FeAu4Cu3 (Pmmm, No. 47) / PBEsol / density of states within about 0.2 eV of the Fermi level 0.389 states/eV per atom / spin polarisation near the Fermi level -34.26 % / largest spin moment on one atom 2.920 μB
AgCuIn2 (P-6m2) / HISS / density of states within about 0.2 eV of the Fermi level 0.252 states/eV per atom
ZrTiZnGa (I-4m2, No. 119), -1.2% isotropic strain within the (001) plane / AM05 / density of states within about 0.2 eV of the Fermi level 0.805 states/eV per atom / mean Fermi velocity 3.285 10⁵ m/s
Y3CoC4 (C2/m, No. 12) / r2SCAN+rVV10 / density of states within about 0.2 eV of the Fermi level 0.254 states/eV per atom
Sb4SSe5 (C2/m) / r2SCAN / density of states within about 0.2 eV of the Fermi level 0.090 states/eV per atom
Sn2Zn2SeTe3 (I4/mmm, No. 139) / PBEsol / density of states within about 0.2 eV of the Fermi level 0.300 states/eV per atom
TiMo2Si2C5 (P3m1, No. 156) / r2SCAN / density of states within about 0.2 eV of the Fermi level 0.410 states/eV per atom
IrPt2Cu3 (Pmmm, No. 47), keeping the CoPt2Cu3 lattice / r2SCAN / density of states within about 0.2 eV of the Fermi level 0.660 states/eV per atom / shear modulus (Hill average) 78.97 GPa / Young's modulus (Hill average) 216.5 GPa / Poisson's ratio (Hill average) 0.370 / longitudinal speed of sound in a polycrystal 4.801 km/s / transverse speed of sound in a polycrystal 2.177 km/s
IrCuS4 (Cmmm, No. 65) / r2SCAN+rVV10 / density of states within about 0.2 eV of the Fermi level 0.869 states/eV per atom
PdSn4 (Ccce, No. 68), under uniaxial strain of +1% in the [100] direction / r2SCAN (remark: doubtful) / density of states within about 0.2 eV of the Fermi level 0.381 states/eV per atom
GeSiC2 (R3m) / TASK / density of states within about 0.2 eV of the Fermi level 0.149 states/eV per atom
WTaPd4 (P4/mmm, No. 123) / r2SCAN / density of states within about 0.2 eV of the Fermi level 0.707 states/eV per atom
A15 Cr3Rh (Pm-3n), -0.5% biaxial strain in the (001) plane / HSE06 / density of states within about 0.2 eV of the Fermi level 0.801 states/eV per atom / energy relative to the unstrained cell 1.119 meV/atom / mean in-plane stress, positive in tension -3.052 GPa
Y2Mn3RuSi4 (P-4m2) / r2SCAN / density of states within about 0.2 eV of the Fermi level 0.490 states/eV per atom / spin polarisation near the Fermi level -17.54 % / shear modulus (Hill average) 85.11 GPa / Young's modulus (Hill average) 210.0 GPa / elastic constant C11 216.8 GPa / elastic constant C12 107.0 GPa
LaZnAl2Ga (I4mm, No. 107), keeping the LaZnAl2Si lattice / optB86b-vdW (remark: doubtful) / density of states within about 0.2 eV of the Fermi level 0.307 states/eV per atom
Sr4Ni3Sb (Pmm2, No. 25) / r2SCAN / density of states within about 0.2 eV of the Fermi level 0.575 states/eV per atom
Hf3Zr3PtPd (R3, No. 146) / PBEsol / density of states within about 0.2 eV of the Fermi level 1.148 states/eV per atom / shear modulus (Hill average) 33.76 GPa / Young's modulus (Hill average) 93.74 GPa / elastic constant C11 182.5 GPa / elastic constant C12 111.2 GPa / elastic constant C13 126.4 GPa
HfZrIr6B (F-43m, No. 216), -1.5% isotropic strain within the (001) plane / BEEF-vdW / density of states within about 0.2 eV of the Fermi level 0.392 states/eV per atom
Ir2Ni (P-3m1, No. 164), +0.75% isotropic strain within the (11-20) plane / N12 / density of states within about 0.2 eV of the Fermi level 1.321 states/eV per atom / mean Fermi velocity 3.866 10⁵ m/s / energy relative to the unstrained cell 2.652 meV/atom / mean in-plane stress, positive in tension 4.476 GPa
NbCoSe2 (P-4m2, No. 115), +1.2% isotropic strain within the (001) plane / HSE06 / density of states within about 0.2 eV of the Fermi level 0.317 states/eV per atom / spin polarisation near the Fermi level 43.95 % / largest spin moment on one atom 1.879 μB
CrRu (Pm-3m, No. 221) / r2SCAN+SOC / density of states within about 0.2 eV of the Fermi level 1.338 states/eV per atom / largest spin moment on one atom 2.606 μB / largest orbital moment on one atom, in size 0.058 μB
Ta5WCo4 (P4/mmm) / r2SCAN+rVV10 / density of states within about 0.2 eV of the Fermi level 1.030 states/eV per atom
Au2SnSb2 (R-3m, No. 166) / PBEsol / density of states within about 0.2 eV of the Fermi level 0.486 states/eV per atom
PtPd2Au (P4/mmm) / r2SCAN / density of states within about 0.2 eV of the Fermi level 1.425 states/eV per atom / mean Fermi velocity 2.735 10⁵ m/s
Ta5Mn4Fe (P4/mmm, No. 123), under 16 GPa pressure / TPSS / density of states within about 0.2 eV of the Fermi level 0.363 states/eV per atom / spin polarisation near the Fermi level 39.18 % / largest spin moment on one atom 0.822 μB
AsSb (P63mc) / HSE12s / density of states within about 0.2 eV of the Fermi level 0.336 states/eV per atom / mean Fermi velocity 4.461 10⁵ m/s
MgZnLa2Ge2 (Immm, No. 71) / HSE06 / density of states within about 0.2 eV of the Fermi level 0.415 states/eV per atom / shear modulus (Hill average) 41.13 GPa / Young's modulus (Hill average) 100.4 GPa / Poisson's ratio (Hill average) 0.221 / longitudinal speed of sound in a polycrystal 4.435 km/s / transverse speed of sound in a polycrystal 2.655 km/s
Nd2MnReSn2 (P-4m2), at 1.5 GPa / PBEsol / density of states within about 0.2 eV of the Fermi level 2.418 states/eV per atom / spin polarisation near the Fermi level 66.75 % / largest spin moment on one atom 3.029 μB
Ag2MoBr6 (R-3), +0.5% uniaxial strain along [11-20] / r2SCAN+rVV10 / density of states within about 0.2 eV of the Fermi level 0.553 states/eV per atom / spin polarisation near the Fermi level 96.34 % / largest spin moment on one atom 2.075 μB / energy relative to the unstrained cell 0.044 meV/atom / uniaxial stress, positive in tension 0.141 GPa
ordered Zr0.5Hf0.5Ga2 (P6/mmm, No. 191) / rev-vdW-DF2 / density of states within about 0.2 eV of the Fermi level 0.179 states/eV per atom
Fe5Al3 (Im-3m, No. 229), +2% isotropic strain within the (001) plane / HSE06 / density of states within about 0.2 eV of the Fermi level 0.305 states/eV per atom / spin polarisation near the Fermi level -25.70 % / largest spin moment on one atom 3.034 μB
CaCu2VS4 (I-42m, No. 121), under 3 GPa pressure / r2SCAN / density of states within about 0.2 eV of the Fermi level 0.369 states/eV per atom / spin polarisation near the Fermi level 100 % / largest spin moment on one atom 1.220 μB